Calculated properties

fluorinated m-HfO2(-111) with 18.3 F/nm², ligand transfer F* + SiHCl(CH3)2 → Cl* + SiHF(CH3)2, which hands Cl to a top Hf atom (originally bonded to 5 F and 3 O), periodic surface cell, 1.31 nm² in area; ωB97M-V//r²SCAN+rVV10 (remark: r2SCAN+rVV10 missed its lab check on barriers; a lower path may exist; includes a rearrangement after desorption; the starting site has a lower form; the surface is metastable, as it has a lower form); overall barrier (largest rise from any state to a later one, desorption included) 1.62 eV
O2 Si1, recoiling O atom, α-quartz type, PKA coordinated by 2 Si, 180-atom supercell, 0 K, recoil direction [0.1 0.09 -0.19 1], 54° from the direction to a bonded neighbor, impact parameter 1.3 Å with the Si atom 1.0 Å ahead; r²SCAN molecular dynamics (remark: this method missed its lab check in oxides; from the kinematics of one head-on collision with a free atom); minimum Xe ion energy to give the threshold recoil (for any lasting damage) 38.7 eV; minimum electron energy to give the threshold recoil (for any lasting damage) 99.7 keV
melt-quenched amorphous InGaZnO4 (quench rate 270 K/ps), Ga atom (bonded to 5 O; to 4 O without the defect; 2.65 Å from the defect) at interstitial H (charge -1; as a hydroxyl; nearest metals Ga at 2.6 Å, Zn at 2.6 Å, Ga at 2.7 Å, Zn at 2.7 Å and In at 3.0 Å); r²SCAN (remark: such values missed their lab check; a learned potential made the glass; it may ionize in a larger cell; metals trap two of the electrons, and in HSE06 such forms are almost never as stable as charge +1; includes a lasting rearrangement of the glass; the sign means little, as η is near 1); quadrupole coupling C_Q of ⁷¹Ga 9.6 MHz; field-gradient asymmetry η 0.92
reaction MoF6(g) + 2 NH3(g) → Mo(s) + N2(g) + 6 HF(g); CCSD(T) with measured sublimation enthalpies; reaction enthalpy at 298 K -0.09 eV
(110) face of silicon in which every outermost atom carries one hydrogen atom, reaction Si-H* + SnCl4 → Si-Cl* + SnHCl3, surface cell area 1.25 nm², p = 10 Pa; transition-state theory on rev-vdW-DF2//r²SCAN+rVV10 (remark: this method missed its lab check on sticking probabilities); Arrhenius activation energy of the reaction from the adsorbed state (250 °C) 1.21 eV; log10 of the rate constant of the reaction from the adsorbed state in s⁻¹ (250 °C) 0.5; log10 of the reverse rate constant in s⁻¹ (250 °C) -1.3; log10 of the reaction probability per collision (250 °C) -13.3
Ru (P63/mmc), Mg on Ru's site at the basal ⟨a⟩ edge dislocation, Burgers vector 1/3⟨11-20⟩, line along ⟨1-100⟩, glide plane (0001), one defect per 9.3 Å of line; PBEsol; distance from Mg to its nearest atom (at the core) 2.56 Å; Löwdin charge of Mg (at the core) 1.13 e; distance of its best site from the core's centre 1.8 Å; excess Voronoi volume of its best site in the clean core 8.9 %
bare W(110), bis(cyclopentadienyl)dimethylhafnium adsorbed on a full inhibitor layer of 3-hexyne (bound by hexyne → C6H9* + ½ H2; 3.4 per nm²), less one molecule per cell,, 1.48 nm² cell; r²SCAN+rVV10 (remark: not checked against measurements); molecular adsorption energy (negative if bound) -0.81 eV
gas-phase ion-pair formation e⁻ + 1,3,5-C6H3F3 → C6H3F2⁺ (SMILES Fc1c[c]cc(F)c1) + F⁻ + e⁻, parent molecule: 1,3,5-trifluorobenzene; B2GP-PLYP-D3(BJ)//ωB97X-D3(BJ) (remark: not checked against measurements); thermochemical threshold energy at 0 K 10.94 eV
the gas-phase ion-pair formation e⁻ + AuMe(PF3) → AuMe⁺ + PF3⁻ + e⁻; PBE0-D3(BJ)//ωB97X-D3(BJ) (remark: not checked against measurements); thermochemical threshold energy at 0 K 11.05 eV
Si-terminated bare CoSi2(111) surface (outermost trilayer Si-Co-Si), Zr atom (bonded to 4 N, and to 3 Co of the surface) of intact adsorbed Zr(NMe2)4, θ = 0.91 nm⁻²; r²SCAN ΔSCF on r²SCAN+rVV10 geometries (remark: not checked against measurements; less sure for a transition metal in a compound); core-level Zr 3d5/2 binding-energy shift (relative to Zr bonded to 4 N in gaseous Zr(NMe2)4, after adding the adsorbate-free surface's work function) 0.57 eV; initial-state part of the Zr 3d5/2 shift (relative to Zr bonded to 4 N in gaseous Zr(NMe2)4, after adding the adsorbate-free surface's work function) 3.17 eV; final-state (screening) part of the Zr 3d5/2 shift (relative to Zr bonded to 4 N in gaseous Zr(NMe2)4, after adding the adsorbate-free surface's work function) -2.60 eV
alpha-Al2O3, hydrogen–oxygen defect pair (H_i–O_i), charge +1, C1 symmetry, local vibrational mode: the highest of 4, mainly a stretch of O-H; HSE06 at r²SCAN's lattice (remark: rough, as the stretch pulls hard on its neighbours); harmonic wavenumber (80-site cell, one k-point) 2312 cm-1